At the RPBE level, CaF2-type cobalt disilicide (111) (remark: on (111), N next to Co and Si, H to Co) shows a RPBE energy of NH3 fragments coadsorbed on neighboring sites of -0.75 eV.